Computed values

Formula, Case, Theory, Remark, Result
amorphous In-Ga-Zn oxide (In:Ga:Zn = 2:1:1), "O atom (bonded to 2 Ga and 2 Zn; 2.82 Å from the defect) at an O vacancy with one H 3.1 Å away (charge -1; as H on metal; the missing O was bonded to 1 Ga and 2 Zn; the metals nearest to the vacant site are Zn at 1.6 Å, Ga at 1.6 Å, Zn at 2.2 Å, Zn at 2.6 Å and In at 3.3 Å)", LAK on r2SCAN geometries, "such values missed their lab check; a learned potential made the glass; the structure isn't a minimum in HSE06; it may ionize in a larger cell; metals trap two of the electrons, and in HSE06 such forms are almost never as stable as charge +1", ¹⁷O C_Q 1.86 MHz
a-In-Ga-O (cation ratio In:Ga = 3:1), "O atom (bonded to 4 In; 3.35 Å from the defect) at interstitial H (charge +1; as a hydroxyl; nearest metals Ga at 2.5 Å, In at 2.5 Å, In at 2.6 Å, In at 2.6 Å and In at 3.1 Å)", r²SCAN, such values missed their lab check; a learned potential made the glass, ¹⁷O C_Q 3.36 MHz; electric-field-gradient (EFG) asymmetry η 0.83
a-Ga-Zn-O (cation ratio Ga:Zn = 1:1), "O atom (bonded to 3 Ga; 2.89 Å from the defect) at an O vacancy holding one H (charge +1; as H on metal; the missing O was bonded to 2 Ga and 1 Zn; nearest metals Ga at 1.8 Å, Zn at 2.0 Å, Ga at 2.8 Å, Ga at 3.5 Å and Ga at 3.6 Å)", r²SCAN, such values missed their lab check; a learned potential made the glass, ¹⁷O C_Q 5.28 MHz; electric-field-gradient (EFG) asymmetry η 0.05
amorphous In₂O₃ (a-In₂O₃), "O atom (bonded to 4 In at 2.08 to 2.29 Å) (the lower in coupling of 2 such), no defects, quench #6", r2SCAN with semicore states, such values missed their lab check; a learned potential made the glass, ¹⁷O C_Q -2.28 MHz
a-In-Ga-O (cation ratio In:Ga = 2:1), "O atom (bonded to 2 In and 1 Ga; 3.19 Å from the defect) at an O vacancy with one H 2.6 Å away (charge -1; as H on metal; the missing O was bonded to 2 In and 1 Ga; the metals nearest to the vacant site are In at 1.4 Å, In at 1.9 Å, Ga at 2.2 Å, In at 3.4 Å and In at 3.4 Å)", LAK on r2SCAN geometries, "such values missed their lab check; a learned potential made the glass; metals trap two of the electrons, and in HSE06 such forms are almost never as stable as charge +1", ¹⁷O C_Q 3.64 MHz
"In-Ga-Zn oxide (amorphous, 2:1:3 metal atomic ratio)", "O atom (bonded to 1 In and 3 Zn; 2.81 Å from the defect) at interstitial H (charge -1; as H on metal; nearest metals Zn at 1.6 Å, Zn at 1.7 Å, Ga at 2.5 Å, Zn at 2.5 Å and Ga at 3.0 Å)", LAK on r2SCAN geometries, such values missed their lab check; a learned potential made the glass; usually not the lowest form at this charge, ¹⁷O C_Q -3.07 MHz
amorphous In-Ga-Zn oxide (In:Ga:Zn = 10:1:1), "O atom (bonded to 3 In; 2.73 Å from the defect) at an O vacancy (charge +2; the missing O was bonded to 2 In and 1 Zn; nearest metals In at 2.4 Å, Zn at 2.5 Å, In at 2.6 Å, In at 3.3 Å and In at 3.6 Å)", LAK on r2SCAN geometries, such values missed their lab check; a learned potential made the glass; the structure isn't a minimum in HSE06; includes a lasting rearrangement of the glass, ¹⁷O C_Q 4.70 MHz
amorphous InGaZnO₄ (a-InGaZnO₄), "O atom (bonded to 3 In; to 3 In and 1 Zn without the defect; 2.94 Å from the defect) at an O vacancy with one H 2.7 Å away (charge -1; as H on metal; the missing O was bonded to 1 In and 2 Zn; the metals nearest to the vacant site are Zn at 1.2 Å, Zn at 1.8 Å, In at 2.3 Å, Ga at 2.9 Å and Ga at 2.9 Å)", LAK on r2SCAN geometries, "such values missed their lab check; a learned potential made the glass; metals trap two of the electrons, and in HSE06 such forms are almost never as stable as charge +1", ¹⁷O C_Q 4.67 MHz
a-In-Zn-O (cation ratio In:Zn = 1:3), "O atom (bonded to 1 In and 3 Zn; 3.67 Å from the defect) at interstitial H (charge -1; as H on metal; nearest metals In at 1.8 Å, Zn at 2.5 Å, Zn at 2.6 Å, Zn at 2.7 Å and Zn at 3.2 Å)", HSE06 on r2SCAN geometries, "such values missed their lab check; a learned potential made the glass; usually not the lowest form at this charge; the sign means little, as η is near 1", ¹⁷O C_Q -1.69 MHz
amorphous In-Zn oxide (In:Zn = 2:1), "O atom (bonded to 2 In and 2 Zn at 1.99 to 2.25 Å), defect-free, quenched sample 8", LAK on r2SCAN geometries, such values missed their lab check; a learned potential made the glass, ¹⁷O C_Q 4.19 MHz
amorphous Ga₂O₃ (a-Ga₂O₃), "O atom (bonded to 3 Ga; 3.69 Å from the defect) at interstitial H (charge +1; as a hydroxyl; nearest metals Ga at 2.4 Å, Ga at 2.7 Å, Ga at 3.1 Å, Ga at 3.3 Å and Ga at 3.3 Å)", HSE06 on r2SCAN geometries, such values missed their lab check; a learned potential made the glass, ¹⁷O C_Q 5.03 MHz
amorphous In-Ga oxide (In:Ga = 1:5), "O atom (bonded to 2 In and 1 Ga; 2.83 Å from the defect) at interstitial H (charge -1; as H on metal; nearest metals Ga at 1.6 Å, Ga at 1.9 Å, Ga at 2.6 Å, Ga at 2.9 Å and Ga at 3.0 Å)", HSE06 on r2SCAN geometries, such values missed their lab check; a learned potential made the glass; usually not the lowest form at this charge, ¹⁷O C_Q -5.09 MHz
amorphous Ga-Zn oxide (Ga:Zn = 5:1), "O atom (bonded to 3 Ga; 3.37 Å from the defect) at an O vacancy (charge +2; the missing O was bonded to 3 Ga; nearest metals Ga at 1.8 Å, Ga at 2.0 Å, Ga at 2.4 Å, Ga at 3.2 Å and Ga at 3.2 Å)", r²SCAN, such values missed their lab check; a learned potential made the glass, ¹⁷O C_Q 6.27 MHz; electric-field-gradient (EFG) asymmetry η 0.27
a-Ga-Zn-O (cation ratio Ga:Zn = 1:5), "O atom (bonded to 1 Ga and 3 Zn; 2.68 Å from the defect) at an O vacancy holding two H (charge 0; as two H on metals; the missing O was bonded to 2 Ga and 1 Zn; nearest metals Ga at 1.8 Å, Zn at 2.0 Å, Ga at 2.8 Å, Zn at 3.2 Å and Zn at 3.3 Å)", r²SCAN, such values missed their lab check; a learned potential made the glass; includes a lasting rearrangement of the glass, ¹⁷O C_Q 3.41 MHz; electric-field-gradient (EFG) asymmetry η 0.51
a-In-Zn-O (cation ratio In:Zn = 1:1), "O atom (bonded to 2 In and 1 Zn at 1.94 to 2.21 Å), no defects, quench #6", r2SCAN with semicore states, such values missed their lab check; a learned potential made the glass, ¹⁷O C_Q 4.20 MHz
amorphous In-Zn oxide (In:Zn = 1:2), "O atom (bonded to 1 In and 3 Zn at 2.01 to 2.21 Å), defect-free, quenched sample 7", LAK on r2SCAN geometries, such values missed their lab check; a learned potential made the glass, ¹⁷O C_Q 3.00 MHz
"In-Ga-Zn oxide (amorphous, 1:1:2 metal atomic ratio)", "O atom (of a hydroxyl; neighbours Zn at 2.01 Å (which has 4 O), Zn at 2.02 Å (4 O), Zn at 2.03 Å (3 O); H at 0.987 Å; 0.99 Å from the defect) at interstitial H (charge -1; as a hydroxyl; nearest metals Zn at 2.4 Å, Zn at 2.4 Å, Zn at 2.5 Å, Zn at 2.8 Å and In at 2.9 Å)", HSE06 on r2SCAN geometries, "such values missed their lab check; a learned potential made the glass; it may ionize in a larger cell; metals trap two of the electrons, and in HSE06 such forms are almost never as stable as charge +1; includes a lasting rearrangement of the glass", ¹⁷O C_Q -5.36 MHz; electric-field-gradient (EFG) asymmetry η 0.17
a-In-Zn-O (cation ratio In:Zn = 5:1), "O atom (bonded to 2 In and 2 Zn; 2.95 Å from the defect) at an O vacancy (charge +2; the missing O was bonded to 2 In and 1 Zn; nearest metals Zn at 2.3 Å, In at 2.3 Å, In at 2.5 Å, Zn at 3.0 Å and Zn at 3.1 Å)", HSE06 on r2SCAN geometries, such values missed their lab check; a learned potential made the glass, ¹⁷O C_Q 1.41 MHz
amorphous In-Ga-Zn oxide (In:Ga:Zn = 1:3:6), "O atom (bonded to 1 Ga and 3 Zn; 3.82 Å from the defect) at an O vacancy (charge +2; the missing O was bonded to 4 Zn; nearest metals Zn at 2.1 Å, Zn at 2.6 Å, Zn at 2.8 Å, Zn at 2.9 Å and Ga at 3.5 Å)", r²SCAN, such values missed their lab check; a learned potential made the glass, ¹⁷O C_Q -1.67 MHz; electric-field-gradient (EFG) asymmetry η 0.48
amorphous In-Ga-Zn oxide (In:Ga:Zn = 1:3:2), "O atom (bonded to 1 Ga and 2 Zn; 3.11 Å from the defect) at interstitial H (charge -1; as H on metal; nearest metals Ga at 1.8 Å, Zn at 1.8 Å, Zn at 2.8 Å, In at 2.9 Å and Ga at 3.1 Å)", HSE06 on r2SCAN geometries, such values missed their lab check; a learned potential made the glass; usually not the lowest form at this charge, ¹⁷O C_Q 5.51 MHz
a-In-Ga-O (cation ratio In:Ga = 1:1), "O atom (bonded to 2 In and 1 Ga; 2.95 Å from the defect) at an O vacancy (charge 0; the missing O was bonded to 3 In and 1 Ga; nearest metals In at 1.7 Å, Ga at 1.8 Å, In at 2.2 Å, In at 2.6 Å and Ga at 3.0 Å)", LAK on r2SCAN geometries, such values missed their lab check; a learned potential made the glass, ¹⁷O C_Q 3.85 MHz
"In-Ga-Zn oxide (amorphous, 2:3:1 metal atomic ratio)", "O atom (bonded to 2 In, 1 Ga and 1 Zn; 3.10 Å from the defect) at an O vacancy (charge +2; the missing O was bonded to 2 In and 2 Ga; nearest metals Ga at 2.4 Å, In at 2.5 Å, Ga at 2.6 Å, In at 2.9 Å and In at 3.6 Å)", HSE06 on r2SCAN geometries, such values missed their lab check; a learned potential made the glass, ¹⁷O C_Q -2.64 MHz
amorphous In-Ga-Zn oxide (In:Ga:Zn = 1:4:1), "O atom (bonded to 3 Ga at 1.84 to 1.87 Å), defect-free, quenched sample 3", r2SCAN with semicore states, such values missed their lab check; a learned potential made the glass, ¹⁷O C_Q 6.09 MHz
a-Ga-Zn-O (cation ratio Ga:Zn = 2:1), "O atom (bonded to 2 Ga and 1 Zn; 3.20 Å from the defect) at interstitial H (charge +1; as a hydroxyl; nearest metals Zn at 2.4 Å, Ga at 2.5 Å, Ga at 2.8 Å, Ga at 2.8 Å and Ga at 2.9 Å)", LAK on r2SCAN geometries, such values missed their lab check; a learned potential made the glass; includes a lasting rearrangement of the glass, ¹⁷O C_Q 5.04 MHz
a-In-Ga-O (cation ratio In:Ga = 1:2), "O atom (bonded to 1 In and 1 Ga at 1.81 to 2.07 Å), no defects, quench #4", r2SCAN with semicore states, such values missed their lab check; a learned potential made the glass, ¹⁷O C_Q -5.85 MHz
a-In-Zn-O (cation ratio In:Zn = 1:5), "O atom (bonded to 3 Zn; to 4 Zn without the defect; 2.51 Å from the defect) at interstitial H (charge +1; as a hydroxyl; nearest metals Zn at 2.4 Å, Zn at 2.4 Å, Zn at 2.6 Å, Zn at 2.6 Å and In at 2.7 Å)", r²SCAN, such values missed their lab check; a learned potential made the glass, ¹⁷O C_Q 3.30 MHz; electric-field-gradient (EFG) asymmetry η 0.18
"In-Ga-Zn oxide (amorphous, 4:1:1 metal atomic ratio)", "O atom (bonded to 2 In, 1 Ga and 1 Zn at 1.84 to 2.19 Å), no defects, quench #5", r2SCAN with semicore states, "such values missed their lab check; a learned potential made the glass; the sign means little, as η is near 1", ¹⁷O C_Q -2.47 MHz
"In-Ga-Zn oxide (amorphous, 1:2:1 metal atomic ratio)", "O atom (bonded to 1 In and 2 Ga; 1.92 Å from the defect) at interstitial H (charge -1; as a hydroxyl; nearest metals Ga at 2.3 Å, Ga at 2.4 Å, In at 2.5 Å, Ga at 2.6 Å and In at 2.9 Å)", r²SCAN, "such values missed their lab check; a learned potential made the glass; metals trap two of the electrons, and in HSE06 such forms are almost never as stable as charge +1; includes a lasting rearrangement of the glass", ¹⁷O C_Q 5.31 MHz; electric-field-gradient (EFG) asymmetry η 0.60
amorphous In-Ga-Zn oxide (In:Ga:Zn = 3:1:1), "O atom (bonded to 3 In and 1 Zn at 2.09 to 2.30 Å), defect-free, quenched sample 7", r2SCAN with semicore states, such values missed their lab check; a learned potential made the glass, ¹⁷O C_Q -2.35 MHz
"In-Ga-Zn oxide (amorphous, 5:1:6 metal atomic ratio)", "O atom (bonded to 3 In and 1 Zn; 2.58 Å from the defect) at an O vacancy holding one H (charge -1; as H on metal; the missing O was bonded to 2 In and 1 Ga; nearest metals Ga at 1.6 Å, In at 1.7 Å, In at 2.4 Å, Zn at 3.3 Å and Zn at 3.7 Å)", r²SCAN, "such values missed their lab check; a learned potential made the glass; it may ionize in a larger cell; metals trap two of the electrons, and in HSE06 such forms are almost never as stable as charge +1", ¹⁷O C_Q 3.61 MHz; electric-field-gradient (EFG) asymmetry η 0.44